First-principles data

polar orthorhombic (Pca21) ZrO2, (001) film at -1% biaxial strain / r2SCAN+rVV10 / effective coordination number of Zr: 6.8 / mean bond length of Zr: 2.139 Å / effective coordination number of O: 3.4 / mean bond length of O: 2.137 Å